Simulation summary

With RPBE//r2SCAN+rVV10, we obtain for the reaction HCl(g) → HCl(surface, split or whole) on α-quartz SiO2(0001) with an initial geminal silanol density of 9.7 OH nm⁻², following HCl adsorption at 0.7 nm⁻² (1.44 nm² cell) (remark: not checked against measurements) an integral reaction energy at this coverage, averaged from zero coverage of -0.01 eV.
Calculations on the reaction N(surface) + 3 HF(g) → 3 F(surface) + NH3(g) on initially pristine (10-10) surface of β-Si3N4 in which 4.5 nitrogen atoms per nm² have each been exchanged for 3 F (1.32 nm² cell) with r2SCAN+rVV10 (remark: not checked against measurements; a rebuilt layer, which a real surface needn't reach) yield an integral reaction energy at this coverage, averaged from zero coverage of -5.88 eV and a ΔEr averaged over the coverage interval starting at 3.0 nm⁻² and ending at this coverage of -4.43 eV.
Calculations on the reaction O(surface) + F2(g) → 2 F(surface) + 1/2 O2(g) on F-substituted α-MoO3(010) (initially bare, 10.8 O replaced per nm², 2 F per replaced O) (1.29 nm² cell) with rev-vdW-DF2//r2SCAN+rVV10 (remark: not checked against measurements; a rebuilt layer, which a real surface needn't reach; the slab may be too thin) yield an integral reaction energy at this coverage, averaged from zero coverage of -3.39 eV.
With rev-vdW-DF2//r2SCAN+rVV10, we obtain for the reaction OH(surface) + HCl(g) → Cl(surface) + H2O(g) on hydroxylated anatase TiO2(001) [4.7 terminal OH nm⁻², 0.8 OH nm⁻² → Cl] (1.28 nm² cell) (remark: not checked against measurements; a rebuilt layer, which a real surface needn't reach) an integral reaction energy at this coverage, averaged from zero coverage of -0.08 eV.
With RPBE//r2SCAN+rVV10, we obtain for the reaction HF(g) → HF(surface, split or whole) on fluorinated ZnO(10-10) (wurtzite, rearranged, with F) + 6.0 adsorbed HF per nm² (1.34 nm² cell) (remark: not checked against measurements; a rebuilt layer, which a real surface needn't reach) an integral reaction energy at this coverage, averaged from zero coverage of -0.60 eV and a ΔEr averaged over the coverage interval starting at 4.5 nm⁻² and ending at this coverage of -1.21 eV.
With r2SCAN+rVV10, we obtain for the reaction F(g) → F(surface) on initially unpassivated molybdenum (100) surface with fluorine adsorbed to an areal density of 10.1 atoms/nm² (0.79 nm² cell) (remark: this method missed its lab check; r2SCAN+rVV10's magnetism here may be an artefact) an integral reaction energy at this coverage, averaged from zero coverage of -5.41 eV.
Calculations on the reaction Cl(g) → Cl(surface) on initially unpassivated aluminum (100) surface with chlorine adsorbed to an areal density of 3.1 atoms/nm² (1.27 nm² cell) with r2SCAN+rVV10 (remark: this method missed its lab check; a rebuilt layer, which a real surface needn't reach) yield an integral reaction energy at this coverage, averaged from zero coverage of -3.67 eV.
With r2SCAN+rVV10, we obtain for the reaction H(surface) + HBr(g) → Br(surface) + H2(g) on partially Br-substituted Si(111):H (one H per top Si atom, 0.9 H nm⁻² exchanged for Br) (1.15 nm² cell) (remark: this method missed its lab check on metals) an integral reaction energy at this coverage, averaged from zero coverage of -0.96 eV.